Computed values

Compound & Space group & Method & Remark & Mean altermagnetic splitting in HSE06 [eV] \\
\hline
tetragonal Cl7 Cs1 Mn1 W1 & P4_2/mmc, No. 131 & a study of an altermagnet's splitting in HSE06 (with r2SCAN+rVV10's k-mesh correction) & - & 0.039 \\
tetragonal F8 Fe2 Mn3 O2 & P-42_1m, No. 113 & a study of an altermagnet's splitting in HSE06 (with r2SCAN's k-mesh correction) & from a coarse k-mesh & 0.195 \\
monoclinic Ba1 Cu1 Ga1 La1 O5 & Cc, No. 9 & a study of an altermagnet's splitting in HSE06 (with r2SCAN's k-mesh correction) & from a coarse k-mesh & 0.010 \\
Fe2VO5 & C2/c & a study of an altermagnet's splitting in HSE06 (with r2SCAN+U's k-mesh correction) & from a coarse k-mesh & 0.242 \\
tetragonal Br6 K2 Os1 & I4/mmm, No. 139 & a test of r2SCAN+rVV10's magnetic order (no splitting calculated) & - & 0.000 \\
delafossite CuCrO2 & - & a test of r2SCAN+U's magnetic order (no splitting calculated) & - & 0.000 \\
tetragonal Cr1 O2 & I-42d, No. 122 & a test of r2SCAN's magnetic order (no splitting calculated) & - & 0.000 \\
CaMnCl4 & I41/a & a test of r2SCAN+U's magnetic order (no splitting calculated) & - & 0.000 \\
orthorhombic F7 K1 Ni1 Ru1 & Imma, No. 74 & a study of an altermagnet's splitting in HSE06 (with r2SCAN's k-mesh correction) & from a coarse k-mesh & 0.031 \\
tetragonal F6 Li1 Mn1 Pd1 & P4_2nm, No. 102 & a study of an altermagnet's splitting in HSE06 (with r2SCAN's k-mesh correction) & - & 0.054 \\
Co2TeO6 & P42/mnm & a test of r2SCAN+rVV10's magnetic order (no splitting calculated) & - & 0.000 \\
orthorhombic F7 Fe1 Mn1 Na1 & Imma, No. 74 & a test of r2SCAN+U's magnetic order (no splitting calculated) & - & 0.000 \\
rhombohedral I3 Li1 V1 & R3c, No. 161 & a test of r2SCAN+rVV10's magnetic order (no splitting calculated) & - & 0.000 \\
tetragonal Co2 Ge3 S4 Se4 & I-4, No. 82 & a study of an altermagnet's splitting in HSE06 (with r2SCAN's k-mesh correction) & - & 0.112 \\
orthorhombic Cs1 Fe1 O1 S1 & Ima2, No. 46 & a study of an altermagnet's splitting in HSE06 (with r2SCAN's k-mesh correction) & - & 0.042 \\
tetragonal Bi1 Cu2 F8 Rb1 & I422, No. 97 & a test of r2SCAN's magnetic order (no splitting calculated) & - & 0.000 \\